Simulation summary

## zircon (ZrSiO4), P at the Si position neighboring F at the O position, charge +1, spin 1/2, about Cs symmetry, nucleus: F with 2 Zr at 2.09 to 2.23 Å and 1 O at 2.40 Å, part of the defect, 2.65 Å from the atom with the most spin
DD-PBE0 on HSE06 geometries results
remark: this charge is never the stable one
isotropic ¹⁹F hyperfine coupling constant: -0.19 MHz
anisotropic ¹⁹F hyperfine constant b (A∥ = a + 2b): 2.26 MHz
spin-up minus spin-down electron count in the atom's Voronoi cell: 0.000 electrons

## hafnium oxide (HfO2) (Pca21, orthorhombic), F at the O position neighboring C at the O position, charge 0, spin 1/2, on the O site with 3 Hf at a mean 2.10 Å and the O site with 4 Hf at a mean 2.18 Å, about C1 symmetry, nucleus: F with 3 Hf at 2.19 to 2.29 Å and 1 O at 2.44 Å, part of the defect, 2.79 Å from the atom with the most spin
DD-PBE0 on HSE06 geometries results
remark: this charge is never the stable one; the electron may be partly the host's own
isotropic ¹⁹F hyperfine coupling constant: -5.78 MHz
anisotropic ¹⁹F hyperfine constant b (A∥ = a + 2b): 2.99 MHz
spin-up minus spin-down electron count in the atom's Voronoi cell: 0.001 electrons

## α-Al2O3 (R-3c, rhombohedral), Hf at the Al position neighboring F at the O position, charge +1, spin 1/2, about C1 symmetry, nucleus: F with 2 Al at 1.77 to 1.96 Å and 1 Hf at 2.10 Å, part of the defect, 2.1 Å from the atom with the most spin
r2SCAN on HSE06 geometries results
remark: in a test radical the isotropic part was over 25% off the all-electron value
isotropic ¹⁹F hyperfine coupling constant: 395 MHz
anisotropic ¹⁹F hyperfine constant b (A∥ = a + 2b): 83.7 MHz

## 4H-SiC, vanadium at the Si position neighboring F at the C position, 4H polytype, charge -1, spin 3/2, on the hexagonal site of Si and the quasi-cubic site of C, about Cs symmetry, nucleus: F with 1 Si at 1.62 Å and 1 V at 1.97 Å, part of the defect, 1.97 Å from the atom with the most spin
DD-PBE0 on HSE06 geometries results
isotropic ¹⁹F hyperfine coupling constant: 10.4 MHz
anisotropic ¹⁹F hyperfine constant b (A∥ = a + 2b): 21.8 MHz
spin-up minus spin-down electron count in the atom's Voronoi cell: 0.073 electrons

## monoclinic ZrO2 (P21/c), F on O's site next to N on O's site, charge -1, spin 1/2, on the O site with 4 Zr at a mean 2.21 Å and the O site with 3 Zr at a mean 2.09 Å, about C1 symmetry, nucleus: F with 3 Zr at 2.18 to 2.31 Å, part of the defect, 2.18 Å from the atom with the most spin
PBEsol on HSE06 geometries results
remark: in a test radical the isotropic part was over 25% off the all-electron value
isotropic ¹⁹F hyperfine coupling constant: 4.36 MHz
anisotropic ¹⁹F hyperfine constant b (A∥ = a + 2b): 6.65 MHz